Simulation summary

According to SevenNet-0 (machine-learned potential), Cᵢ[0] in Al₂Cu [P-3m1, No. 164] (27-atom cell, Cu-rich) has an E_form of 1.01 eV.
According to DFT (PBE), a neutral Ga vacancy in GaAlN2 [P3m1] (36-atom cell, from the pure elements) (remark: doubtful: it includes the strain energy of another functional's geometry) has an E_form of 7.54 eV.